1. cubic Zr₃Ni₆Zn₂ (No. 229): r2SCAN meta-GGA Ni quadrupolar coupling magnitude 6.41 MHz, highest ν_NQR(Ni) 3.41 MHz, zz component of the Zn electric-field-gradient tensor in its principal axis system 2.16 ×10²¹ V/m², quadrupole asymmetry parameter for zinc 0.00, Zn quadrupolar coupling magnitude 6.37 MHz, highest ν_NQR(Zn) 1.91 MHz
2. K4CuAuSb2 (C2/m): r²SCAN+rVV10 Cu quadrupolar coupling magnitude 41.4 MHz, highest ν_NQR(Cu) 20.7 MHz, zz component of the Sb electric-field-gradient tensor in its principal axis system 13.0 ×10²¹ V/m², quadrupole asymmetry parameter for antimony 0.24, Sb quadrupolar coupling magnitude 171 MHz, highest ν_NQR(Sb) 50.7 MHz
3. rhombohedral CsZn₂In₂F₇ (No. 155): r2SCAN meta-GGA Zn quadrupolar coupling magnitude 11.3 MHz, highest ν_NQR(Zn) 3.39 MHz, zz component of the In electric-field-gradient tensor in its principal axis system -13.9 ×10²¹ V/m², quadrupole asymmetry parameter for indium 0.00, In quadrupolar coupling magnitude 259 MHz, highest ν_NQR(In) 43.1 MHz
4. trigonal CaMn(SO₄)₂ (No. 164): r²SCAN+U Mn quadrupolar coupling magnitude 14.6 MHz, highest ν_NQR(Mn) 4.38 MHz, zz component of the S electric-field-gradient tensor in its principal axis system -1.90 ×10²¹ V/m², quadrupole asymmetry parameter for sulfur 0.01, S quadrupolar coupling magnitude 3.19 MHz, highest ν_NQR(S) 1.59 MHz
5. Ca2Cu3ZnAl4 (P-4m2): r2SCAN meta-GGA Zn quadrupolar coupling magnitude 3.71 MHz, highest ν_NQR(Zn) 1.11 MHz
6. cubic Lu₃Ni₆Si₂ (No. 229): r2SCAN meta-GGA Ni quadrupolar coupling magnitude 8.17 MHz, highest ν_NQR(Ni) 4.23 MHz, zz component of the Si electric-field-gradient tensor in its principal axis system 0.51 ×10²¹ V/m², quadrupole asymmetry parameter for silicon 0.00
7. trigonal Y₃As₂S (No. 164): r2SCAN meta-GGA S quadrupolar coupling magnitude 2.59 MHz, highest ν_NQR(S) 1.30 MHz
8. Rb2BaNpO5 (Immm): r²SCAN+U Ba quadrupolar coupling magnitude 91.1 MHz, highest ν_NQR(Ba) 46.3 MHz